r²SCAN run on Rb₃K₇S₅ (C2), metal: K, role: anode, start: crystal (remark: the crystal is unstable) finished: average potential for potassium uptake down to 0.05 V = 0.10 V